Computed values

Formula & Symmetry & Case & Functional & Substitution energy E$_{sub}$ [eV] \\
\hline
O$_{11}$SrTa$_{4}$ & P6$_{3}$22 & substitutional scandium on the tantalum site ($\mathrm{Sc_{Ta}}$) (site 1 of 2), 1 in 8 & optPBE-vdW & 3.83 \\